Q: What does r2SCAN+rVV10 give for an O atom (in C7H19HfN2O; bonded to C and Hf; accepting an H bond from O) of the adsorbed product of the step O-Hf(NEtMe)3* + MeOH → O-Hf(NEtMe)2(OMe)* + HNEtMe (earlier: Hf(NEtMe)4 binds at O-H and loses NEtMe as HNEtMe) on α-cristobalite SiO2(101) with 4.9 single silanols per nm² (coverage 0.61 per nm²) (remark: the product may have lower forms)?
A: The d(O–C) is 1.41 Å, the d(O–Hf) is 1.99 Å, the H···A distance as acceptor A in O–H···A is 1.65 Å and the vertical offset Δz from the highest non-H atom of the pre-adsorption surface is 1.3 Å.

Task: estimate the r2SCAN+rVV10 result for an O atom (in C5H2F6O2; bonded to C, and to Si of the surface; accepting an H bond from O) of reacted hexafluoroacetylacetone (enol) (inserted into a surface Si-Si bond) on Si(100)-(2×1) with every dimer capped by one OH and one H, the OH groups aligned on one side of the row (at a coverage of 0.85/nm²) (remark: other products may be lower).
Answer: d(O–C) 1.43 Å, O(adsorbate)-Si(surface) bond distance 1.67 Å, H···A distance as acceptor A in O–H···A 1.80 Å and vertical offset Δz from the highest non-H atom of the pre-adsorption surface -0.2 Å